Computed values

crystal  symmetry  case  theory  remark  result
bare Co(0001) surface  -  surface Co atom (bonded to 9 Co, and to P of the adsorbate; 0.1 Å above the adsorbate-free surface's top heavy atom) beside reacted PH3 (split into PH2 (on Co) and H (on Co)), surface coverage 1.19 nm⁻²  r2SCAN+rVV10  other products may be lower  shortest bond length Co-Co 2.41 Å; longest bond length Co-Co 2.59 Å; bond length Co-P (to the adsorbate) 2.15 Å
fluorinated α-Al2O3(0001) with 10.2 F/nm²  -  reaction AlI2* + F* → Al vacancy + AlFI2(g) at a top Al atom (originally bonded to 3 F and 3 O), rebuilt surface structure, A_cell = 1.37 nm²  r2SCAN+rVV10  not checked against measurements; a state may be metastable; the starting site has a lower form; the surface has many rebuilt forms, and lower ones may exist  desorption energy of the etch product 4.69 eV
initially bare amorphous HfO2, after replacing 2.5 O per nm² by 2 F each  -  1.20 nm² cell  HSE06//r2SCAN+rVV10  a rebuilt layer, which a real surface needn't reach; one patch of a glass that a learned potential made  shift of the vacuum level from the unmodified surface (against the potential deep in the slab) 0.15 eV
In-Ga-Zn oxide (amorphous, 1:3:2 metal atomic ratio)  -  Ga atom (bonded to 4 O; 3.94 Å from the defect) at an O vacancy (charge +2; the missing O was bonded to 1 In, 1 Ga and 1 Zn; nearest metals Zn at 1.7 Å, Ga at 2.0 Å, In at 2.3 Å, Ga at 2.6 Å and Ga at 2.8 Å)  r2SCAN  not checked against measurements; a learned potential made the glass; without the cell's charged background, about 0.2 eV higher per unit of positive charge; with the core hole its sign may differ  initial-state Ga 1s binding-energy shift (relative to its element's mean in the defect-free film) 0.32 eV; initial-state Ga 1s binding-energy shift (relative to the same atom without the defect) 0.41 eV
amorphous indium-gallium oxide (3:1 In:Ga)  -  In atom (with a share of the trapped electrons; neighbours O at 2.06, 2.13, 2.23 and 2.27 Å; nearest metal In at 2.71 Å; 2.03 Å from the defect) at an O vacancy holding one H (charge -1; as H on metal; the missing O was bonded to 2 In and 1 Ga; nearest metals In at 2.0 Å, In at 2.0 Å, In at 3.4 Å, In at 3.4 Å and In at 3.5 Å)  HSE06 on r2SCAN geometries  such values missed their lab check, which had only other elements; a learned potential made the glass; metals trap two of the electrons, and in HSE06 such forms are almost never as stable as charge +1  quadrupole coupling C_Q of ¹¹⁵In 342 MHz; field-gradient asymmetry η 0.83
CoSi2(111) (bare, Si-Co-Si termination)  -  B atom (in BCl2; bonded to 2 Cl, and to Co of the surface) of reacted BCl3 (split into BCl2 (on Co and Si) and Cl (on Co and Si)), surface coverage 0.91 nm⁻²  PBEsol ΔSCF on r2SCAN+rVV10 geometries  its lab check passed, but had no case like this; other products may be lower  core-level B 1s binding energy (from the Fermi level, calibrated to one measured line) 190.84 eV
hydroxylated hexagonal La2O3(0001) slab with a surface OH concentration of 10.0 nm⁻²  -  reaction OH* + aniline → NHPh* + H2O, surface cell area 1.20 nm², p = 10 Pa  transition-state theory on rev-vdW-DF2//r2SCAN+rVV10  this method missed its lab check on sticking probabilities; includes a rearrangement of the surface; the slab has a lower form; the surface has many forms, and lower ones may exist  log10 of the net rate per site in s⁻¹, ignoring competing reactions (150 °C) -4.8; log10 of the net rate per site in s⁻¹, ignoring competing reactions (250 °C) -3.3; log10 of the net rate per site in s⁻¹, ignoring competing reactions (350 °C) -2.3; log10 of the net rate per site in s⁻¹, ignoring competing reactions (450 °C) -1.6
gas-phase reaction SnMeCl3 → SnMeCl2 + Cl  -  -  ωB97M-V//PBE0-D3(BJ)  -  bond dissociation enthalpy at 298 K 370.7 kJ/mol; Gibbs energy of reaction at 298 K and 1 bar 327 kJ/mol; Gibbs energy of reaction at 500 K and 1 bar 297 kJ/mol; Gibbs energy of reaction at 700 K and 1 bar 267 kJ/mol
regular O atom (as a self-trapping site) near the interface of amorphous HfO2 on amorphous In3GaZn2O8  -  5.3 Å into the amorphous HfO2 from interface 2, at a site bonded to 2 Hf, Fermi level at the VBM of amorphous In3GaZn2O8  HISS  one site in one model; not checked against measurements  formation energy from the neutral site as built (charge 0) 0.00 eV
gaseous CH2SH  -  name: sulfanylmethyl radical  ωB97X-D3(BJ)  -  zero-point energy 0.869 eV; lowest harmonic wavenumber 175 cm-1; highest harmonic wavenumber 3329 cm-1
gas-phase dissociative ionization e⁻ + SbMe2(NHMe) → SbMe(NHMe)⁺ + CH3 + 2 e⁻  -  -  ωB97M-V//ωB97X-D3(BJ)  not checked against measurements  thermochemical threshold energy at 0 K 9.02 eV
gas-phase reaction MoO2Br2 + HOSiH2OSiH2OH → MoO(OSiH2OSiH2OH)(OH)Br2  -  second reactant: a molecular model of a pair of neighbouring silanols; surface modeled: silica  ωB97X-D3(BJ)  the new group bends back onto the metal, which a surface may not allow  Hirshfeld charge on the Mo in the product 0.90 e
bulk crystalline AlF3  R-3c  etch reaction AlF3(s) + 2 CH3CN(g) → AlF3(CH3CN)2(g)  RPBE//r2SCAN+rVV10  only r2SCAN+rVV10 has a lab check's verdict  overall reaction energy per atom removed 0.49 eV
OH-terminated α-cristobalite SiO2(101) with 4.9 single Si-OH groups per nm²  -  band of the bend of OH bonded to Si (mixed with the Si-O stretch of OH bonded to Si; the higher in wavenumber of 2 such; one mode per cell) at the reacting site after the step O-H* + SiH2I2 → O-SiH2I* + HI, slab model with a cell area of 1.6 nm²  r2SCAN+rVV10  the product may have lower forms  share of the named motion in the band 41 %
Rh-on-Rh(111) thermal ALD (RhCp(CO)2 → O2 → NH3)  -  doses: 10 Pa for 2 s then 100 Pa for 10 s then 100 Pa for 10 s, with 5 s purges  a mean-field microkinetic model on optB88-vdW//rev-vdW-DF2 (worse than guessing on published processes)  this model missed its lab check; the model has no sink for the precursor's carbon, so any that stays limits growth; self-limited growth, with solid C favoured  net Rh growth per cycle (100 °C) 1.6 atoms/nm²
h-BN  P63/mmc  interstitial H, at the measured lattice, charge 0, spin 1/2, about C3v symmetry, nucleus: N with 3 B at 1.44 to 1.48 Å, 2.13 Å from the atom with the most spin, mean of 3 alike  HSE06  this charge is never the stable one  net p spin on the atom (in its PAW sphere) 0.080 electrons
the aqueous reaction SiF(CH3)2(OSiH3) + H2O → SiF(OH)(CH3)2 + SiH3(OH)  -  undissociated molecules at 1 mol/L in pure water, no explicit solvent  PBE0-D3(BJ)/SMD//B3LYP-D4  checked against only a few measurements  Gibbs energy of reaction at 25 °C 5.9 kJ/mol
amorphous gallium-zinc oxide (1:1 Ga:Zn)  -  O atom (bonded to 2 Ga and 1 Zn; 3.29 Å from the defect) at an O vacancy holding one H (charge -1; as H on metal; the missing O was bonded to 1 Ga and 3 Zn; nearest metals Ga at 1.5 Å, Zn at 1.7 Å, Zn at 1.8 Å, Zn at 2.0 Å and Ga at 3.3 Å)  r2SCAN  not checked against measurements; a learned potential made the glass; metals trap two of the electrons, and in HSE06 such forms are almost never as stable as charge +1; without the cell's charged background, about 0.2 eV higher per unit of positive charge; with the core hole its sign may differ  initial-state O 1s binding-energy shift (relative to its element's mean in the defect-free film) 0.10 eV; initial-state O 1s binding-energy shift (relative to the same atom without the defect) -0.20 eV
gaseous Mo(Me-amd)3  -  Me-amd: N,N'-dimethylacetamidinato  r2SCAN-D4//PBE0-D3(BJ)  -  energy of the doublet relative to the quartet 51.0 kJ/mol
two-atom system of uncharged Cu and Hg in free space  -  lowest-lying state found, unrestricted orbitals  scalar-relativistic Hartree-Fock  unlike r2SCAN's  net number of unpaired spins (0.45 Å apart) 3; net number of unpaired spins (0.9 Å apart) 3; net number of unpaired spins (1.1 Å apart) 3; net number of unpaired spins (1.2 Å apart) 3
LiNbO3-type LiO3Ta  -  substitutional As on the Ta site  DD-RSH-CAM  this charge state isn't settled  distance from the As atom to its nearest neighbour, O (charge +2) 1.75 Å; displacement of the As atom from the lattice site (charge +2) 0.31 Å
gas-phase ion-pair formation e⁻ + iPr-amd → (CH3)2CHNC(CH3)N⁻ + iPr⁺ + e⁻  -  parent molecule: the neutral radical of the N,N'-diisopropylacetamidinato ligand  r2SCAN-D4//ωB97X-D3(BJ)  not checked against measurements  thermochemical threshold energy at 0 K 8.45 eV
bare Ru(0001) surface  -  N atom (bonded to N, and to Ru of the surface) of intact adsorbed N2, surface coverage 0.99 nm⁻²  PBEsol ΔSCF on r2SCAN+rVV10 geometries  not checked against measurements  core-level N 1s binding-energy shift (relative to N bonded to N in gaseous N2, after adding the adsorbate-free surface's work function) -4.42 eV
Al2Cu  I4/mcm, No. 140  V_Al–S complex, S adjacent to 4 Al and 2 Cu  r2SCAN  -  shortest S-Al distance 2.35 Å; shortest S-Cu distance 2.54 Å; distance of S from the nearest ideal Al site (a vacated one) 1.15 Å
H-passivated Si0.75Ge0.25(001)-(2×1) strained to the Si lattice constant (−1.0%)  -  reaction H* + H* → H2(g) (recombinative desorption) at neighbouring atoms of two dimers in one row (Si-H and Ge-H), 2.36 nm² simulation cell  HSE06-D3(BJ)//r2SCAN+rVV10  not checked against measurements; one random arrangement of the alloy  reaction energy (to the separated products) 2.09 eV; reaction energy (to the adsorbed products, before desorption) 2.01 eV; desorption energy of the gaseous product 0.08 eV
polar orthorhombic (Pca2_1) Hf0.5Zr0.5O2, W on 12.5% of cation sites, compensating cation vacancies on 6.25% of cation sites  -  cell and ions relaxed to zero stress, single Zr14Hf12W4O64 SQS cell  r2SCAN+rVV10  the polar phase is strongly distorted  volume per cation site 34.34 Å³; mean polar displacement of the anions from their fluorite sites 0.177 Å
amorphous InGaZnO4 of low density (4.75 g/cm³)  -  O atom (bonded to 1 In, 1 Ga and 1 Zn; 3.36 Å from the defect) at interstitial H (charge -1; as H on metal; nearest metals In at 1.7 Å, Ga at 2.8 Å, Ga at 3.5 Å and Zn at 3.7 Å)  r2SCAN  such values missed their lab check; a learned potential made the glass; usually not the lowest form at this charge; the sign means little, as η is near 1  quadrupole coupling C_Q of ¹⁷O -4.70 MHz; field-gradient asymmetry η 0.95
gas-phase ion-pair dissociation e⁻ + GeF(OH) → Ge(OH)⁺ + F⁻ + e⁻  -  -  B2GP-PLYP-D3(BJ)//ωB97X-D3(BJ)  not checked against measurements  thermochemical threshold energy at 0 K 9.12 eV
Si–C bond cleavage in the SiC or SiCO cluster model Si(OH)F2-CH2SiH3 by OH⁻ in aqueous solution  -  3 extra explicit H2O, [etchant] = 1 M, associative pathway  LC-ωPBE-D3(BJ)/SMD//B3LYP-D4  this method missed its lab check; the change with temperature is unreliable  log10 of the Eyring rate per bond in s⁻¹ (80 °C, 1 mol/L of etchant) -7.4
gas-phase reaction between MoOCl4 and CH3 yielding MoOCl3 and CH3Cl by abstraction  -  -  CCSD(T)//ωB97X-D3(BJ)  the same calculation in ωB97M-V missed its lab check on transition metals' reaction enthalpies  reaction enthalpy at 298 K -149.9 kJ/mol
Hf(N(CH3)2)3Cp(NH) adsorbed on Hf/N-terminated HfN(100)  -  -  RPBE//rev-vdW-DF2  the same calculation in rev-vdW-DF2 missed its lab check  formation energy (against Hf(s), CH4(g), NH3(g) and H2(g)) 10.44 eV
amorphous gallium-zinc oxide (1:5 Ga:Zn)  -  Zn atom (bonded to 4 O; 2.81 Å from the defect) at an O vacancy (charge 0; the missing O was bonded to 4 Zn; nearest metals Zn at 1.5 Å, Zn at 1.7 Å, Zn at 2.0 Å, Zn at 2.1 Å and Zn at 2.8 Å)  HSE06 on r2SCAN geometries  such values missed their lab check; a learned potential made the glass  quadrupole coupling C_Q of ⁶⁷Zn -17.1 MHz